Computed values

[DFT (r2SCAN)] LiNi2CuB2 [P6_222, #180]: net magnetic moment = 0.00 μB/atom
[hybrid DFT (HSE06)] K4Sb3AsO12 [R-3m, #166]: calculated least direct gap = 2.84 eV
[r2SCAN+U] BaNi2F6 [P-31m, #162]: density = 4.48 g/cm³, energy above competing phases = 28 meV/atom
[r2SCAN+rVV10 fit to orders] Na2Mn2OSe2 [I4/mmm, #139], transition: Néel: Curie-Weiss temperature by the fit to orders = -798 K, magnon bandwidth by the fit to orders = 43 meV, magnon speed by the fit to orders = 11.3 km/s